First-principles data

PBEsol ΔSCF on r2SCAN+rVV10 geometries run on a-InGaZnO4 (6.9 OH/nm²), N atom (in C4H13HfN2O; bonded to 2 C and Hf, and to Ga of the surface) of the adsorbed product of the step O-Hf(NMe2)3* + H2O → O-Hf(NMe2)2(OH)* + HNMe2 (earlier: Hf(NMe2)4 binds at O-H and loses NMe2 as HNMe2), coverage 0.86 per nm² (remark: its lab check passed, but had no case like this; one small patch, and a learned potential made the glass; the surface is metastable, as it has a lower form; the product may have lower forms) finished: core-level N 1s binding energy (from the vacuum level of the adsorbate-free surface, calibrated to one measured line) = 403.72 eV
transition-state theory on HSE06-D3(BJ)//r2SCAN+rVV10 with a ωB97M-V cluster correction run on (101) face of α-cristobalite (SiO2) bearing 4.9 single silanols (≡Si–OH) per square nanometre, reaction O-SiI3* + NH3 → O-SiI2(NH2)* + HI (co-reactant's ligand exchange; following O-H* + SiI4 → O-SiI3* + HI; the grafted Si is bonded to one O of the surface), 1.63 nm² cell (remark: r2SCAN+rVV10 missed its lab check on barriers) finished: log10 of the rate of crossing the barrier in s⁻¹ (from the gas at 1 Torr, per free site, 100 °C) = 3.0, log10 of the rate of crossing the barrier in s⁻¹ (from the gas at 1 Torr, per free site, 200 °C) = 3.0, log10 of the rate of crossing the barrier in s⁻¹ (from the gas at 1 Torr, per free site, 300 °C) = 3.0, log10 of the rate of crossing the barrier in s⁻¹ (from the gas at 1 Torr, per free site, 400 °C) = 3.1, log10 of the rate constant of crossing the barrier in s⁻¹ (from the adsorbed state, 100 °C) = 6.6, log10 of the rate constant of crossing the barrier in s⁻¹ (from the adsorbed state, 200 °C) = 8.3
HSE06 run on wurtzite aluminum nitride (P6_3mc, No. 186), Re_Al defect, net spin 2 μB at charge +2 and 1 μB at charge +1 finished: mass-weighted displacement ΔQ between the charge states (+2/+1) = 2.28 amu^½ Å, largest displacement of an atom between the charge states (+2/+1) = 0.15 Å
r2SCAN ΔSCF on r2SCAN+rVV10 geometries run on a-HfO2 (6.7 OH/nm²), C atom (bonded to 2 H, and to O and 2 Hf of the surface) of intact adsorbed CH2, coverage 0.84 per nm² (remark: not checked against measurements; one small patch, and a learned potential made the glass; at best metastable, as a reacted form is lower; a bond of the surface opens) finished: core-level C 1s binding-energy shift (relative to C bonded to 4 H in gaseous CH4) = -1.94 eV, initial-state part of the C 1s shift (relative to C bonded to 4 H in gaseous CH4) = 0.81 eV, final-state (screening) part of the C 1s shift (relative to C bonded to 4 H in gaseous CH4) = -2.75 eV
LAK ΔSCF on r2SCAN geometries run on amorphous In-Ga-Zn oxide (In:Ga:Zn = 1:2:1), Ga atom (with a share of the trapped electrons; neighbours O at 1.92, 1.92 and 1.99 Å; nearest metal Zn at 2.44 Å; 1.73 Å from the defect) at an O vacancy holding one H (charge -1; as H on metal; the missing O was bonded to 2 In and 1 Ga; nearest metals Zn at 1.6 Å, Ga at 1.7 Å, In at 2.3 Å, In at 2.5 Å and In at 3.7 Å) (remark: not checked against measurements; a learned potential made the glass; metals trap two of the electrons, and in HSE06 such forms are almost never as stable as charge +1; without the cell's charged background, about 0.2 eV higher per unit of positive charge) finished: core-level Ga 2p binding-energy shift (relative to its element's mean in the defect-free film) = -0.72 eV
r2SCAN on HSE06 geometries run on 4H-silicon carbide, (N_i + S_C) complex, 4H polytype, charge 0, spin 1/2, on the hexagonal site of C, about C1 symmetry, nucleus: C with 4 Si at 1.84 to 1.90 Å, 1.88 Å from the atom with the most spin (remark: this charge is never the stable one; in a test radical the isotropic part was over 25% off the all-electron value) finished: isotropic ¹³C hyperfine coupling a = 64.3 MHz, axial ¹³C hyperfine coupling b (A∥ = a + 2b) = 2.97 MHz
RPBE run on W (Im-3m), V migration by the vacancy mechanism, path: the lowest for long-range travel, on W's site, paired with a vacancy of W finished: migration barrier = 1.77 eV
PBE0-D3(BJ)/SMD//B3LYP-D4 run on aqueous reaction Si(NH2)3-NH2 + HF2⁻ (Si–N scission, SiN_x cluster model), 4 further explicit waters, etchant at 1 mol/L, an alternative to the lowest path found, associative path (remark: this method missed its lab check; ωB97M-V's Si-N barriers are far below those from measured etch rates) finished: Gibbs energy barrier at 25 °C (largest rise from the reactants or any minimum reached first) = 29.9 kJ/mol
RPBE ΔSCF on r2SCAN+rVV10 geometries run on adsorbate-free Pd (111) facet, surface Pd atom (bonded to 9 Pd, and to C of the adsorbate; 0.1 Å above the adsorbate-free surface's top heavy atom) beside intact adsorbed hexafluoroacetylacetone (enol), coverage 0.95 per nm² (remark: its lab check passed, but had no case like this) finished: core-level Pd 3d5/2 binding energy (from the Fermi level, calibrated to one measured line) = 335.64 eV, core-level Pd 3d5/2 binding-energy shift (relative to the substrate's own line) = 0.55 eV
RPBE//rev-vdW-DF2 run on SiH3 adsorbate on Mo(110) precovered with acetylacetonate (acac) at an areal density of 1.7 nm⁻², 1.75 nm² cell, acac: acetylacetonate (remark: the same calculation in rev-vdW-DF2 missed its lab check on clean surfaces; an adsorbed state may be short-lived; the search may have missed a lower arrangement of the layer; the clean surface's cell may differ in width) finished: change in adsorption energy from the clean surface (positive if weaker) = 0.08 eV
RPBE//rev-vdW-DF2 run on Hacac* → acac* + H* on the Co/Si-terminated CoSi2(110) surface, Hacac: acetylacetone (enol), acac: acetylacetonate (remark: the reactant is unbound in this method, so this means little) finished: activation barrier from the adsorbed reactant = 0.52 eV
optB86b-vdW on r2SCAN geometries run on MoSi2 (I4/mmm), Y migration by the vacancy mechanism, on Mo's site, paired with a vacancy of Mo (remark: the same calculation in r2SCAN missed its lab check; may not be converged with the cell's size; an upper bound) finished: activation energy of diffusion at a fixed vacancy concentration = 5.12 eV
G0W0@ωB97X-D3(BJ)//ωB97X-D3(BJ) run on gaseous FeCl(CO)3, name: tricarbonylchloroiron (remark: not checked against measurements; a ground state's spin is unsure) finished: binding energy of occupied level 13 (counted from the highest, with levels of like energy grouped) = 11.5 eV, binding energy of occupied level 14 (counted from the highest, with levels of like energy grouped) = 15.4 eV, binding energy of occupied level 15 (counted from the highest, with levels of like energy grouped) = 15.5 eV, binding energy of occupied level 16 (counted from the highest, with levels of like energy grouped) = 16.5 eV, binding energy of occupied level 17 (counted from the highest, with levels of like energy grouped) = 17.0 eV, binding energy of occupied level 18 (counted from the highest, with levels of like energy grouped) = 17.3 eV
RPBE on r2SCAN geometries run on reconstructed amorphous Al2O3 with OH, then OH replaced by Br at 0.9 per nm², recoil ejection of Br from the surface, kick along the outward normal to the Br atom, which has 1 Br-Al bond to the surface and lies 0.55 Å below the highest atom, 1.11 nm² cell at 0 K (remark: not checked against measurements; a learned potential made the glass) finished: frozen-atom removal energy (to take neutral Br far away with every atom frozen) = 4.53 eV
r2SCAN run on amorphous In-Ga-Zn oxide (In:Ga:Zn = 1:3:2), O atom (bonded to 1 In, 1 Ga and 2 Zn; 2.78 Å from the defect) at an O vacancy (charge +2; the missing O was bonded to 2 Ga and 1 Zn; nearest metals Ga at 1.9 Å, Zn at 2.1 Å, Ga at 2.6 Å, Ga at 3.2 Å and Zn at 3.3 Å) (remark: such values missed their lab check; a learned potential made the glass) finished: quadrupole coupling C_Q of ¹⁷O = -4.14 MHz, field-gradient asymmetry η = 0.64
r2SCAN+rVV10 with HSE06 band edges run on 2H-molybdenum ditelluride (P6_3/mmc, No. 194), Ru_i defect, in the growth that favours it most, with chemical potentials relative to the elements of -0.67 eV for Ru (remark: a lower state may be missing; not checked against measurements) finished: formation energy with Fermi level at valence band top (charge +2) = 2.40 eV, formation energy with Fermi level at valence band top (charge +1) = 2.40 eV, formation energy with Fermi level at valence band top (charge 0) = 2.95 eV, formation energy with Fermi level at valence band top (charge -1) = 3.71 eV, formation energy with Fermi level at valence band top (charge -2) = 4.87 eV, formation energy with Fermi level in mid gap = 2.95 eV
r2SCAN-D4//ωB97X-D3(BJ) run on the gas-phase dissociative ionization e⁻ + YCp2H → YCp2⁺ + H + 2 e⁻ (remark: not checked against measurements) finished: thermochemical threshold energy at 0 K = 7.87 eV
binary-encounter-Bethe (BEB) theory on G0W0 levels//ωB97X-D3(BJ) run on gaseous WBr, name: tungsten monobromide (remark: not checked against measurements) finished: total electron-impact ionization cross section at 10 eV = 0.741 Å², total electron-impact ionization cross section at 12 eV = 2.06 Å², total electron-impact ionization cross section at 15 eV = 4.38 Å², total electron-impact ionization cross section at 20 eV = 7.16 Å², total electron-impact ionization cross section at 30 eV = 10.1 Å², total electron-impact ionization cross section at 50 eV = 11.6 Å²
HSE06 on r2SCAN geometries run on amorphous In-Ga-Zn oxide (In:Ga:Zn = 5:1:6), Zn atom (bonded to 4 O; 3.81 Å from the defect) at interstitial H (charge -1; as a hydroxyl; nearest metals In at 2.7 Å, Zn at 2.7 Å, Ga at 2.8 Å, Zn at 2.8 Å and Zn at 3.3 Å) (remark: such values missed their lab check; a learned potential made the glass; it may ionize in a larger cell; metals trap two of the electrons, and in HSE06 such forms are almost never as stable as charge +1) finished: quadrupole coupling C_Q of ⁶⁷Zn = 16.3 MHz
r2SCAN run on amorphous In-Ga oxide (In:Ga = 1:1), O atom (bonded to 2 In and 1 Ga; 3.08 Å from the defect) at an O vacancy holding two H (charge 0; as two H on metals; the missing O was bonded to 2 In and 2 Ga; nearest metals Ga at 2.2 Å, Ga at 2.2 Å, In at 2.3 Å, In at 2.8 Å and In at 3.4 Å) (remark: not checked against measurements; a learned potential made the glass; with the core hole its sign may differ) finished: initial-state O 1s binding-energy shift (relative to its element's mean in the defect-free film) = 0.30 eV, initial-state O 1s binding-energy shift (relative to the same atom without the defect) = 0.04 eV
ωB97M-V//ωB97X-D3(BJ) run on gas-phase dissociation Hf(NH2)2(NMe2)⁺ → Hf(NH2)2 + NMe2⁺ (rearranged) (remark: not checked against measurements; the spin-orbit correction may lower a closed shell slightly too much) finished: dissociation energy at 0 K = 3.89 eV
r2SCAN run on ScAl2 (Fd-3m, No. 227), (Va_Al + N_i) complex finished: relaxation volume (192-site supercell) = 3.1 Å³, distance from the defect atom to the nearest Al atom = 1.85 Å, distance from the N defect atom to the center of the vacant site = 2.88 Å
PBEsol run on Ca-substituted polar orthorhombic HfO2 with Ca on 3.12% of cation sites, having compensating vacancies on 1.56% and uncompensated vacancies on 3.12% of its O sites, stress-free, one quasi-random Hf31CaO61 cell (remark: not checked against measurements) finished: lattice constant a = 5.231 Å, lattice constant b = 5.015 Å, lattice constant c = 5.046 Å
PBEsol on r2SCAN geometries run on Ni2Si (Pnma), Pt migration by the vacancy mechanism, on Ni's site, paired with a vacancy of Ni, axes b < a < c, rich limits set by the pure elements or spontaneous vacancies, ignoring other compounds (remark: the same calculation in r2SCAN missed its lab check; diffusion in real samples may be far faster) finished: activation energy of diffusion with equilibrium vacancies (Ni-rich) = 2.45 eV, activation energy of diffusion with equilibrium vacancies (Si-rich) = 1.51 eV